DFT (LDA) predicts that ScRhFeCd intermetallic in F-43m, no. 216 has a heat of formation of -0.19 eV/atom.
AM05 gives the rubidium silver indium iodide Rb₂AgInI₄ in P2/m, no. 10 (remark: doubtful: it includes the strain energy of another functional's geometry) a heat of formation of -0.88 eV/atom.
optB88-vdW predicts that Nb2WCN2 in Amm2 has a heat of formation of -0.85 eV/atom.
DFT-PBEsol gives HfTe in P-6m2 a heat of formation of -0.75 eV/atom.
DFT-PBEsol gives the lanthanum aluminum oxide LaAlO₃ in Imma, no. 74 a heat of formation of -3.40 eV/atom. In experiments on La2Al2O6 (R-3c), the formation enthalpy is -3588 kJ/mol (298 K).
DFT-PBEsol gives BaCaZnBi₂ intermetallic in Cmc2₁, no. 36 a heat of formation of -0.74 eV/atom.
DFT-PBEsol predicts that Ru2Cu3 in I4/mmm has a heat of formation of 0.30 eV/atom.
DFT-HSE06 gives MgPt₂In intermetallic in Fm-3m, no. 225 (remark: doubtful: it includes the strain energy of another functional's geometry) a heat of formation of -0.81 eV/atom.
PET-OMat-S (machine-learned potential) predicts that the vanadium tungsten molybdenum silicide VWMo₂Si₈ in Pmmm, no. 47 has a heat of formation of -0.44 eV/atom.
DFT-HSE06 predicts that AgHgSc₂Au₄Si₄ in Imm2, no. 44 has a heat of formation of -0.34 eV/atom.
DFT-PBEsol predicts that the magnesium cadmium zinc selenide MgCdZn₃Se₅ in Imm2, no. 44 has a heat of formation of -0.74 eV/atom.
RPA@r²SCAN gives SiGe in P-6m2, no. 187 a heat of formation of 0.02 eV/atom.